DFT results

When a (001) slab of Dy<sub>2</sub>Ni<sub>2</sub>Al [Immm, #71] (Dy-terminated, with Ni<sub>2</sub>Al beneath) is calculated with r2SCAN meta-GGA, the E<sub>vac</sub> − E<sub>F</sub> is 2.39 eV.
When a (311) slab of ZrAuIn [F-43m, #216] (terminated by a half-occupied layer of Au, with Zr beneath) is calculated with r2SCAN meta-GGA, the E<sub>vac</sub> − E<sub>F</sub> is 3.40 eV.
We ran r2SCAN meta-GGA on the (0001) surface of Zr5MnSb3 [P-62m] (ending in 2 Zr over Mn) and found that its E<sub>vac</sub> − E<sub>F</sub> is 3.25 eV.
When the (011) surface of Ba2Ru7O18 [P-1] (ending in O (out of 3 O) over O, Ru, 2 O (out of 3 O) and Ru) is calculated with r2SCAN meta-GGA, the E<sub>vac</sub> − E<sub>F</sub> is 5.25 eV.
When a (0001) slab of Co<sub>6</sub>Si<sub>2</sub>B [P-62m, #189] (Co<sub>3</sub>B-terminated, with Co<sub>3</sub>Si<sub>2</sub> beneath) is calculated with r2SCAN meta-GGA, the E<sub>vac</sub> − E<sub>F</sub> is 4.02 eV.
When a (111) slab of holmium dodecaboride [Fm-3m, #225] (terminated by 6 B, with 3 B beneath) is calculated with r2SCAN meta-GGA, the E<sub>vac</sub> − E<sub>F</sub> is 6.19 eV. As measured, HoB12 (phase not stated) has a work function of 4.43 eV (compact sample, effective value at 1900 K, thermionic emission).
We ran r2SCAN meta-GGA on a (110) slab of LaPd<sub>4</sub>Sb [Cmmm, #65] (Pd-terminated, with PdSb beneath) and found that its E<sub>vac</sub> − E<sub>F</sub> is 4.62 eV.
When a (110) slab of inverse perovskite Ba<sub>3</sub>PbO [Pm-3m, #221] (terminated by a half-occupied layer of Ba, with BaPbO beneath) is calculated with r²SCAN+rVV10, the E<sub>vac</sub> − E<sub>F</sub> is 1.84 eV.
When a (001) slab of ordered Hf<sub>0.5</sub>Zr<sub>0.5</sub>AsTe [Imm2, #44] (Te-terminated, with Zr beneath) is calculated with r2SCAN meta-GGA, the E<sub>vac</sub> − E<sub>F</sub> is 5.55 eV.
When a (001) slab of BiSc<sub>6</sub>S<sub>3</sub> [P2<sub>1</sub>/m, #11] (Bi-terminated, with Sc beneath) is calculated with r2SCAN meta-GGA, the E<sub>vac</sub> − E<sub>F</sub> is 3.55 eV.
We ran r2SCAN meta-GGA on the (101) surface of TaNiB2 [Pnma] (ending in 2 Ni over 2 B) and found that its E<sub>vac</sub> − E<sub>F</sub> is 4.54 eV.
We ran r2SCAN meta-GGA on a (01-12) slab of Li<sub>2</sub>BaMg<sub>2</sub>Si<sub>2</sub> [R-3m, #166] (Ba-terminated, with Li beneath) and found that its E<sub>vac</sub> − E<sub>F</sub> is 2.13 eV.
We ran r2SCAN meta-GGA on a (101) slab of YRu<sub>2</sub>P<sub>2</sub> [I4/mmm, #139] (P-terminated, with Ru beneath) and found that its E<sub>vac</sub> − E<sub>F</sub> is 4.89 eV.
When the (111) surface of YV2Al20 [Fd-3m] (ending in 3 Al over VAl3) is calculated with r2SCAN meta-GGA, the E<sub>vac</sub> − E<sub>F</sub> is 4.35 eV.
When a (001) slab of ThCr2Si2-type PrNi<sub>2</sub>As<sub>2</sub> [I4/mmm, #139] (As-terminated, with 2 Ni beneath) is calculated with r2SCAN meta-GGA, the E<sub>vac</sub> − E<sub>F</sub> is 4.87 eV.
We ran r2SCAN meta-GGA on a (110) slab of orthorhombic Mo<sub>9</sub>Se<sub>11</sub> (terminated by Se (out of MoSe<sub>3</sub>), with Se, 2 Mo, MoSe<sub>2</sub> (out of MoSe<sub>3</sub>) and Mo beneath) and found that its E<sub>vac</sub> − E<sub>F</sub> is 5.51 eV.
We ran r2SCAN meta-GGA on a (11-20) slab of Zr<sub>3</sub>Pd<sub>4</sub> [R-3, #148] (Zr-terminated, with Pd beneath) and found that its E<sub>vac</sub> − E<sub>F</sub> is 3.61 eV.
When the (103) surface of HfNi2Si2 [I4/mmm] (ending in Ni over Si) is calculated with r2SCAN meta-GGA, the E<sub>vac</sub> − E<sub>F</sub> is 4.50 eV.
When the (311) surface of Sc2Ir5SiB2 [P4/mbm] (ending in B over ScIr) is calculated with r2SCAN meta-GGA, the E<sub>vac</sub> − E<sub>F</sub> is 4.49 eV.
When a (10-12) slab of CaZnSn [P6<sub>3</sub>mc, #186] (Sn-terminated, with Zn and 2 Ca beneath) is calculated with r2SCAN meta-GGA, the E<sub>vac</sub> − E<sub>F</sub> is 3.88 eV.
When the (001) surface of Rh2FeSn [I4/mmm] (ending in half a plane of FeSn over 2 Rh) is calculated with r2SCAN meta-GGA, the E<sub>vac</sub> − E<sub>F</sub> is 4.28 eV.
When a (01-12) slab of Nb<sub>2</sub>Zn<sub>3</sub>Al [R-3m, #166] (terminated by 2 Zn, with Nb beneath) is calculated with r2SCAN meta-GGA, the E<sub>vac</sub> − E<sub>F</sub> is 4.51 eV.
When a (100) slab of NiPt<sub>5</sub> [P4/mmm, #123] (terminated by a half-occupied layer of NiPt<sub>2</sub>, with 3 Pt beneath) is calculated with r2SCAN meta-GGA, the E<sub>vac</sub> − E<sub>F</sub> is 5.21 eV.
We ran r2SCAN meta-GGA on the (111) surface of V3Co20B6 [Fm-3m] (ending in 3 Co over 3 Co and 3 B) and found that its E<sub>vac</sub> − E<sub>F</sub> is 4.62 eV.